DFT results

| Crystal | Space group | Case | Theory | Remark | Result |
|---|---|---|---|---|---|
| 4H-SiC | P6_3mc, no. 186 | P_{C}–P_{C} center | HSE | - | complex binding energy (> 0 is attractive) for Fermi level at the valence band maximum -0.47 eV; complex binding energy (> 0 is attractive) for Fermi level in the middle of the gap -0.47 eV; complex binding energy (> 0 is attractive) for Fermi level at the conduction band minimum -0.47 eV; complex binding energy (> 0 is attractive) for neutral pair from neutral constituents -0.47 eV |
| hexagonal La2O3 | - | O_{i}–Al_{La} center | HSE | the host may rearrange around Al_La–O_i(+2); the host may rearrange around O_i(+2) | complex binding energy (> 0 is attractive) for (Al_{La}–O_{i})•• from Al_{La}× + O_{i}•• 0.47 eV |